formula	symmetry	method	result
Pb2O(OH)I	C2/m, no. 12	r2SCAN+rVV10	VB1–VB2 splitting 0.04 eV
C5H7N3	P212121	r2SCAN+rVV10	NN H–N separation 1.01 Å; NN C–H separation 1.08 Å; NN C–N separation 1.34 Å
hafnium gallium germanide Hf4GaGe	I422, no. 97	r²SCAN	bulk modulus B0 134 GPa
rubidium thallium tin bromide RbTl2SnBr5	Cmcm, no. 63	r2SCAN+rVV10	volume 35.3 A^3/atom
barium silver copper chloride BaAgCuCl5	C2/c, no. 15	HSE	size of the largest magnetic moment inside any copper atomic sphere 0.63 μ_B
SrCl2F8	I422	r²SCAN	ΔHf -1.61 eV/atom
La2Ni15Au2	R-3m	r²SCAN	average Bader charge of La 1.51 e; average Bader charge of Ni -0.14 e; average Bader charge of Au -0.50 e
KCuSeBr6	C2, no. 5	r2SCAN+rVV10	average atomic basin volume of potassium from Bader analysis 22.5 Å^3; average atomic basin volume of copper from Bader analysis 14.0 Å^3; average atomic basin volume of selenium from Bader analysis 16.8 Å^3; average atomic basin volume of bromine from Bader analysis 37.2 Å^3